ωB97X-D3(BJ) predicts that the reactant complex of the gas-phase ligand exchange Mo(CH3)Cl3 + Al(CH3)3 → Mo(CH3)2Cl2 + Al(CH3)2Cl (triplet) has a r(Mo–Cl) of the scissile bond of 2.31 Å, a Mo–Cl Mayer BO (bond cleaved in the reaction) of 0.84, a r(Al–C) of the scissile bond of 2.01 Å, an Al–C Mayer BO (bond cleaved in the reaction) of 0.81, a Mo-C bond distance (bond that forms during the reaction) of 2.63 Å and a MBO of the Mo–C bond that forms in the reaction of 0.28.
ωB97X-D3(BJ) predicts that the product complex of the gas-phase ligand exchange MoCp2Cl2 + Si2H6 → MoHCp2Cl + SiH3SiH2Cl (singlet) has a r(Mo–Cl) of the scissile bond of 4.64 Å, a Mo–Cl Mayer BO (bond cleaved in the reaction) of 0.00, a r(Si–H) of the scissile bond of 3.10 Å, a Si–H Mayer BO (bond cleaved in the reaction) of 0.00, a Mo-H bond distance (bond that forms during the reaction) of 1.66 Å and a MBO of the Mo–H bond that forms in the reaction of 0.82.
ωB97X-D3(BJ) predicts that the exchange reaction MoO(CH₃)Cl₃(g) + Al(CH₃)₃(g) → MoO(CH₃)₂Cl₂(g) + Al(CH₃)₂Cl(g) has a length of the reacting Mo–Cl bond in the first reactant of 2.27 Å, a MBO(Mo–Cl) for the reacting bond in the first reactant of 1.09, a Hirshfeld charge of Mo in the first reactant of 0.81 e, a reacting Al-C bond distance in reactant 2 of 1.96 Å, a MBO(Al–C) for the reacting bond in the second reactant of 1.05 and a net atomic charge of Al in the second reactant from Hirshfeld analysis of 0.59 e.
ωB97X-D3(BJ) predicts that the reactant adduct in the vapor-phase protolysis step MoOCl₄ + PH₃ → MoO(PH₂)Cl₃ + HCl (singlet) has a r(Mo–Cl) of the scissile bond of 2.29 Å, a Mo–Cl Mayer BO (bond cleaved in the reaction) of 1.06, a r(H–P) of the scissile bond of 1.41 Å, a H–P Mayer BO (bond cleaved in the reaction) of 0.96, a Mo-P bond distance (bond that forms during the reaction) of 2.78 Å and a MBO of the Mo–P bond that forms in the reaction of 0.47.